monoclinic SnGe$_2$O$_6$ (space group C2/c), (110)-oriented surface, O-terminated, with O and Sn beneath, from the bulk band edges
functional: r2SCAN meta-GGA
ionization potential: 7.96 eV

trigonal BiCoSeO$_6$ (space group P$\bar{3}$1c), (10$\bar{1}$2)-oriented surface, terminated by 3 O, with O beneath, from the bulk band edges
functional: HSE06 hybrid DFT
ionization potential: 7.71 eV

Sr3P4 (space group Fdd2), (010) surface, ending in SrP over SrP2, from the bulk band edges
functional: r2SCAN+rVV10
ionization potential: 3.52 eV

triclinic CaBiO(PO$_4$) (space group P$\bar{1}$), (010)-oriented surface, O-terminated, with P beneath, from the bulk band edges
functional: HSE06 hybrid DFT
ionization potential: 8.24 eV

monoclinic Ge$_2$SeS$_3$ (space group Cm), (20$\bar{1}$)-oriented surface, S-terminated, with Se beneath, from the bulk band edges
functional: r2SCAN+rVV10
ionization potential: 6.40 eV

Eu3As2S8 (space group R-3c), (0001) surface, ending in As over 3 S, from the bulk band edges
functional: r2SCAN+rVV10
ionization potential: 5.43 eV

monoclinic BS$_2$ (space group P2$_1$/c), (001)-oriented surface, BS$_2$-terminated, with BS$_2$ beneath, from the bulk band edges
functional: HSE06 hybrid DFT
ionization potential: 6.49 eV

monoclinic AgInGa$_4$Te$_8$ (space group C2), (001)-oriented surface, terminated by a half-occupied layer of Te, with Ga, Te and Te beneath, from the bulk band edges
functional: r2SCAN+rVV10
ionization potential: 4.89 eV